[DD-r2SCAN] monoclinic HfO2 (space group P21/c, monoclinic), Sn-Sn pair (Sn_Hf–Sn_Hf), lowest-energy structure taken separately for each charge (remark: not checked against measurements): relaxation volume (charge -2, Fermi level at the valence band top) = 18.8 Å³, relaxation volume (charge -2, Fermi level at the conduction band bottom) = 16.3 Å³, slope of the formation energy with tensile biaxial strain in the (001) plane (charge -2, Fermi level at the valence band top) = -248 meV/%, slope of the formation energy with tensile strain under uniaxial stress along [100] (charge -2, Fermi level at the valence band top) = -202 meV/%
[r2SCAN+rVV10] Q³ α-cristobalite SiO2(101) surface (4.9 SiOH nm⁻²), band of the bend of OH bonded to Si (mixed with the Si-O stretch of OH bonded to Si; motion of the slab's own bonds; one mode per cell) at the reacting site after the step O-HfBr3* + H → O-HfBr2* + HBr (earlier: HfBr4 binds at O-H and loses Br as HBr), computational cell 1.6 nm² in area (remark: the product may have lower forms): share of the named motion in the band = 46 %